DFT results

Formula; Space group; Method; Volume [Å³/atom]
Ni6GaAl; #123; PBEsol; 10.9
WSSe; #187; SevenNet-l3i5+D3(BJ) (machine-learned potential); 18.5
Sc10FeSnGe6; #162; PBE; 19.7
PdCd3; #221; PBEsol; 18.0